DFT results

A two-dimensional structure of bismuth(III) telluride (Bi2Te3) (two layers, turned 180°, Te over Te) was studied in PBE+D3(BJ), where its ionization potential equals 5.11 eV.

A two-dimensional structure of TaSTe (two layers, turned 180°, S over Te) was studied in DFT (r2SCAN), where its calculated band gap equals 0.00 eV.

trigonal ordered GeS1.5Se0.5 in P3m1 was studied in PBE+D3(BJ), where its volume equals 20.0 Å³ per atom.

A sheet of InAlO3 (two layers, turned 180°, O over Al) was studied in PBE+D3(BJ), where its binding energy of the two layers equals 0.409 J/m².

Within DFT (PBEsol), orthorhombic InAl2N2Sb in Imm2 is found to have an energy of formation of -0.62 eV per atom.

Within optB86b-vdW, a sheet of InSe (two layers, parallel, Se over Se) is found to have an ionization potential of 5.91 eV.

Within DFT (PBEsol), trigonal ordered Cd0.5Hg0.5O in P3m1 is found to have an energy of formation of -0.62 eV per atom.

A two-dimensional structure of WSSe (two layers, turned 180°, S over W) was studied in PBE+D3(BJ) (remark: doubtful), where its ionization potential equals 4.32 eV.

Within HSE06@PBE, a two-dimensional structure of platinum(IV) oxide (PtO2) (two layers, parallel, O over a deeper O) is found to have a calculated smallest direct gap of 3.550 eV.

PdPtSi2 in P21/m (1 + 1 superlattice) was studied in MACE-MPA-0 (machine-learned potential), where its elastic Debye temperature equals 348.3 K.

Within r²SCAN+SOC, ThNBr in P4/nmm is found to have a calculated band gap of 3.03 eV.

A two-dimensional structure of PtSSe was studied in DFT (r2SCAN) (remark: doubtful), where its ionization potential equals 5.90 eV.